DFT results

formula; system; functional; remark; M_tot per dopant [Bohr magnetons]; μ(O) [Bohr magnetons]; magnetic moment on the nearest neighbors of O [Bohr magnetons]
heavily doped AlP (F-43m) with 1.56% substitution of P by O ([O] = 3.8×10²⁰ cm⁻³); periodic array of neutral dopants, at the undoped r2SCAN lattice, site symmetry 3m, no spin-orbit coupling; TASK on r2SCAN geometries; not checked against measurements; 1; 0.04; 0.22